We ran DFT-PBEsol on the (101) surface plane of tetragonal Au1 Tl2 (space group I4/mcm) (film 11.1 angstroms in thickness) and found that its surface formation energy is 0.44 J m⁻². We ran optB88-vdW on the (112̄0) surface plane of trigonal Al2 Ga1 P3 (space group P3m1) (film 5.8 angstroms in thickness) (remark: doubtful: it includes the strain energy of another functional's geometry) and found that its surface formation energy is 1.12 J m⁻². We ran DFT-PBE on the (111) surface plane of cubic Hf1 Rh3 (space group Pm3̄m) (film 6.8 angstroms in thickness) and found that its surface formation energy is 2.14 J m⁻². When the (110) surface of K3GaP2 (space group C2/c) (14.6 Å film) is calculated with DFT-PBE, the surface formation energy is 0.20 J m⁻². When the (010) surface plane of monoclinic C1 Ge1 Si6 (space group Cm) (film 5.5 angstroms in thickness) is calculated with DFT-PBEsol (remark: doubtful: the cells may differ in a second way, such as a distortion that only some of them made, so their differences needn't come from the stated change), the surface formation energy is 1.25 J m⁻². When the (110) surface of WMoGeSi3 (space group P4mm) (9.1 Å film) is calculated with PW91 (remark: doubtful: it includes the strain energy of another functional's geometry), the surface formation energy is 2.03 J m⁻². We ran SevenNet-0 (machine-learned potential) on the (110) surface plane of thortveitite-type In₂Si₂O₇ (film 15.6 angstroms in thickness) and found that its surface formation energy is 0.74 J m⁻². We ran rigid-ion Morse (force field) on the (100) surface plane of orthorhombic Ge1 O4 Zr1 (space group Cmmm) (film 9.9 angstroms in thickness) and found that its surface formation energy is 2.33 J m⁻². When the (112̄0) surface plane of trigonal B1 Ga1 N1 Sb1 (space group P3m1) (film 6.9 angstroms in thickness) is calculated with DFT-PBEsol, the surface formation energy is 0.23 J m⁻². We ran PET-OMAD-S (machine-learned potential) on the (010) surface plane of orthorhombic N3 Ti2 Zr1 (space group Immm) (film 4.4 angstroms in thickness) and found that its surface formation energy is 1.35 J m⁻². When the (112̄0) surface plane of hexagonal Mg4 S1 Se3 (space group P6̄m2) (film 4.5 angstroms in thickness) is calculated with DFT (r2SCAN), the surface formation energy is 0.47 J m⁻². When the (100) surface of Nb3V (space group Pmma) (6.4 Å film) is calculated with DFT-PBEsol, the surface formation energy is 2.74 J m⁻². When the (0001) surface plane of hcp Fe (space group P6₃/mmc) (film 5.8 angstroms in thickness) is calculated with DFT-PBEsol (remark: doubtful), the surface formation energy is 3.29 J m⁻². In the lab, Fe (phase not stated) shows a mean surface energy of 2.1 J/m² (generally measured just below melting point). We ran DFT-PBEsol on the (0001) surface of Ti3Ag (space group P63/mmc) (4.8 Å film) and found that its surface formation energy is 1.87 J m⁻². We ran WC on the (11-20) surface of InGaAlP3 (space group P3m1) (4.0 Å film) (remark: doubtful: it includes the strain energy of another functional's geometry) and found that its surface formation energy is 0.69 J m⁻². When the (010) surface plane of orthorhombic Al2 Ce1 La1 Si2 (space group Imm2) (film 8.5 angstroms in thickness) is calculated with PET-OMat-S (machine-learned potential), the surface formation energy is 1.05 J m⁻².